DFT results

formula & system & method & remark & energy of the initial state relative to the neutral site alone and HCl in the gas [eV] & energy of the final state relative to the neutral site alone and HCl in the gas [eV] \\
\hline
near-interfacial oxygen vacancy in the GeO$_2$/Ge(001) system & 0.6 Å into the amorphous GeO2 from interface 1, total charge 0, reaction: among the atoms of Ge-Ge + HCl, a step that breaks Ge-Ge and O-H and forms Ge-Cl, Ge-O, Ge-H and Ge-O & HSE06 & one path at one site in one model; may include a change elsewhere in the stack; not checked against measurements & 1.00 & -0.68 \\